rev-vdW-DF2 gives H2CoO2 (P-3m1, trigonal) a volume of 7.7 Å³ per atom.
DFT (PBEsol) predicts that ZrCo7 (Fm-3m) has a volume of 11.4 Å³ per atom.